With SCC-DFTB (tight binding), we obtain for hexagonal diamond silicon [P63/mmc] (under uniaxial strain of -0.5% in the [1-100] direction) a calculated Eg^dir of 1.252 eV. As measured, unstrained Si (Fd-3m) has a smallest direct gap of 3.4 eV (300 K).
With DFT (PBEsol), we obtain for Si2 Ti1 W1 [Pmc21] a density of states within about 0.2 eV of the Fermi energy of 0.696 states/eV per atom.
With HSE06@PBE, we obtain for In2Ga3YN6 [P3m1] (+1.5% biaxial strain in the (0001) plane, other dimensions held) a calculated Eg^dir of 1.478 eV.
With CHGNet 0.3.0 (machine-learned potential), we obtain for C1 K4 O6 Zr1 [Imm2] a Hill-averaged shear modulus GH of 11.31 GPa, a modulus of elasticity (Hill average) of 30.46 GPa, a Poisson's ratio νH in the Hill approximation of 0.347, a speed of sound (longitudinal, polycrystalline) of 4.269 km/s, a transverse elastic wave velocity in the polycrystal of 2.065 km/s and a Debye temperature (elastic) of 261.0 K.
Calculations on CaCdAsBr [Pmm2] (at 2 GPa) with PET-OMAD-S (machine-learned potential) (remark: without LO-TO splitting) yield a highest phonon wavenumber at q = 0 (without LO–TO splitting) of 217 cm⁻¹.
Calculations on corundum V2O3 [R-3c] (+1.5% biaxial strain in the (0001) plane, other dimensions held) with DFT (PBEsol) yield a maximum local spin moment of 1.037 Bohr magnetons, an energy relative to the unstrained structure of 6.185 meV/atom and a half-trace of the in-plane stress tensor (compression negative) of 7.355 GPa. Experiment gives unstrained V2O3 (R-3c) an ordered moment of 1.2 μB (for V).
Calculations on Gd1 Mn2 Sb2 [P-3m1] with MACE-MPA-0 (machine-learned potential) yield a C44 of 24.44 GPa.
With MACE-MPA-0 (machine-learned potential), we obtain for YAH (yttrium orthoaluminate) an energy per atom referenced to the R32 structure of -140.1 meV/atom.
Calculations on Ag1 Au3 Cd3 Co1 [P4mm] (uniaxially strained by -2.4% along [001], zero transverse strain) with DFT (PBEsol) yield a density of states within about 0.2 eV of the Fermi energy of 0.552 states/eV per atom, a spin polarization P close to the Fermi level of -48.28 % and a maximum local spin moment of 1.466 Bohr magnetons.
With DFT (PBEsol), we obtain for Ba1 Se3 V1 [P63/mmc] (in the ferromagnetic phase) (remark: doubtful: it includes the strain energy of another functional's geometry) an enthalpy of formation of -1.21 eV/atom.
With MACE-MPA-0 (machine-learned potential), we obtain for Mn1 Na1 P1 [P4/nmm] a C44 of 29.21 GPa, a Poisson's ratio νH in the Hill approximation of 0.194, a speed of sound (longitudinal, polycrystalline) of 4.678 km/s, a transverse elastic wave velocity in the polycrystal of 2.881 km/s and a Debye temperature (elastic) of 367.5 K.
Calculations on ScMn2AlAs [I4mm] (spins ferromagnetic) with DFT-LDA yield an enthalpy of formation of -0.35 eV/atom.
With DFT (PBEsol), we obtain for Cd2 Mg1 Te5 Zn2 [Imm2] (+2% (001) biaxial strain) a unit-cell edge length a of 4.536 Å, a lattice parameter b of 4.542 Å, a unit-cell edge length c of 30.95 Å, a calculated density of 5.302 g/cm³, a mean nearest-neighbor separation of 2.720 Å and a shortest Mg–neighbor distance in the first coordination shell of 2.779 Å.
Calculations on a 2D sheet of Mo1 Re1 Se4 with r2SCAN meta-GGA yield a work function of 4.47 eV.
With Stillinger-Weber (force field), we obtain for wurtzite zinc sulphide (-2% (0001) biaxial strain) a softest optical mode frequency at q = 0 (negative if unstable) of 85.89 cm⁻¹.
With SCAN, we obtain for As1 Ga1 In1 N1 [R3m] a density of states within about 0.2 eV of the Fermi energy of 0.092 states/eV per atom.
With HSEsol, we obtain for a 2D sheet of Ga1 Sb3 Se1 Te5 (remark: doubtful) an ionization energy of 5.18 eV.
Calculations on C3 Co7 Hg5 [Pmma] with DFT (PBE) yield a maximum local spin moment of 0.870 Bohr magnetons.
Calculations on Co2SSb2O [Pm] (+0.75% biaxial strain in the (010) plane) with PET-OMAD-S (machine-learned potential) yield an energy relative to the unstrained structure of 0.944 meV/atom and a half-trace of the in-plane stress tensor (compression negative) of 1.372 GPa.
Calculations on Co3 Cu1 [P-6m2] with DFT (PBEsol) yield an average volume per atom of 10.7 Å³/atom.
With DFT-LDA, we obtain for Mo1 N2 W1 [P3m1] (+1.5% (10-10) biaxial strain) (remark: doubtful: the average over energy may be far from the value at the Fermi level itself, and can even change the other way) a density of states within about 0.2 eV of the Fermi energy of 0.642 states/eV per atom.
Calculations on Bi1 Ge1 Sb1 Se4 [R3m] with optB88-vdW yield an average volume per atom of 26.8 Å³/atom.
With DFT (PBEsol), we obtain for Al1 Ga1 O3 [Pm-3m] (at the lattice parameters of InAlO3) a mean nearest-neighbor separation of 1.991 Å and an average of the 12 shortest interatomic distances from the Ga site of 2.600 Å.
With DFT (PBEsol), we obtain for Al2 Ni1 Pt1 [P21] (+0.8% (010) biaxial strain) (remark: doubtful) a density of states within about 0.2 eV of the Fermi energy of 0.224 states/eV per atom.